{"formula": "SiMe3(NMe2) adsorbed on Si(100)-(2×1), with one OH and one H on each dimer, and every OH on the same side of the row", "case": "molecularly adsorbed at 0.85 per nm²", "xc": "ωB97M-V//r2SCAN+rVV10", "remark": "not checked against measurements", "adsorption energy (negative if bound) [eV]": -0.79}
{"formula": "bare m-HfO₂(001) surface", "case": "C atom (bonded to 3 H and C) of intact adsorbed EtOH, 0.95 nm⁻² coverage", "xc": "PBEsol ΔSCF on r2SCAN+rVV10 geometries", "remark": "its lab check passed, but had no case like this; the surface is metastable, as it has a lower form; at best metastable, as a reacted form is lower", "core-level C 1s binding energy (from the vacuum level of the adsorbate-free surface, calibrated to one measured line) [eV]": 290.94}
{"formula": "otherwise clean Ge(001)-2×1 having one B atom as dimer partner of the first atom", "case": "reaction H* + H* → H2(g) (recombinative desorption) at neighbouring atoms of two dimers in one row (Ge-H and Ge-H), cell cross-section 2.56 nm² parallel to the surface", "xc": "HSE06-D3(BJ)//r2SCAN+rVV10", "remark": "r2SCAN+rVV10 missed its lab check on barriers", "activation barrier [eV]": 1.69, "reverse barrier (from the adsorbed products) [eV]": 0.68}
{"formula": "Si-transfer step from adsorbed SiSiSi to the Ir(111) surface, SiSiSi* → Si₂* + Si*", "xc": "harmonic transition-state theory on RPBE//rev-vdW-DF2", "remark": "an adsorbate's atoms are at most weakly bonded to each other; the barrier may be too low, as DFT didn't follow the whole path; a reactant or product has no intact minimum", "log10 of the forward rate constant in s⁻¹ (200 °C)": 8.6, "log10 of the forward rate constant in s⁻¹ (300 °C)": 9.3, "log10 of the forward rate constant in s⁻¹ (400 °C)": 9.8}